First-principles data

Formula & Symmetry & Case & Method & Result \\
\hline
GeSb2SeTe3 & R3m & - & rev-vdW-DF2 & calculated widest gap near the Fermi level 0.286 eV; calculated gap between filled and empty levels 0.286 eV \\
δ-hafnium nitride & - & (001) slab, d$_{slab}$ = 11.3 Å & SevenNet-0 (machine-learned potential) & surface energy 1.14 J/m² \\
cubic Laves phase Be$_{2}$Ta & - & molybdenum-for-tantalum substitution (MoTa), 1 of 8 replaced & r2SCAN meta-GGA & lattice constant a 6.484 Å; mean distance from the doped site to its 16 nearest neighbours 2.697 Å; change in volume per atom -1.202 % \\
rhombohedral potassium niobate & - & tantalum-for-niobium substitution (TaNb), 1 of 7 replaced & DFT (PBE) & lattice constant a 5.730 Å; lattice constant c 7.048 Å; mean distance from the doped site to its 3 nearest neighbours 1.921 Å; change in volume per atom -0.347 % \\